MnRh6Cd5 [Cmmm]; PET-OMat-S (machine-learned potential); shear modulus (Hill average) 47.15 GPa; Young's modulus (Hill average) 126.8 GPa; highest zone-centre vibration of the computed cell 218.0 cm⁻¹; Poisson's ratio (Hill average) 0.345; longitudinal speed of sound in a polycrystal 4.364 km/s; transverse speed of sound in a polycrystal 2.125 km/s
MgAu8Ga2 [C2/m]; PET-OMat-S (machine-learned potential); formation energy -0.2 eV/atom
Pd5CuSn2 [Pbam]; HSE03; density of states within about 0.4 eV of the Fermi level 0.320 states/eV per atom
CaRu2BSnSi [P4mm]; PBEsol+DMFT; theoretical band gap 0.0 eV
PdCuSn4 [Fmmm], neutral Cu-on-Sn antisite, 24-atom cell; HSE06; density of states within about 0.4 eV of the Fermi level 0.348 states/eV per atom
wurtzite BeO [P63mc], Rh substituting for Be, 1 in 18; WC (remark: doubtful); theoretical widest gap near the Fermi level 2.496 eV [measured: undoped BeO (P63mc): band gap 10.6 eV]
Mg3TiNi4 [P4/mmm], Fe-for-Ni substitution (9-fold site), 1 in 16; HSE06 (remark: doubtful: it includes the strain energy of another functional's geometry); substitution energy 1.4 eV
BPSe4 [I-4], (100) facet, 5.6 Å film; HSE06; surface energy 0.3 J/m2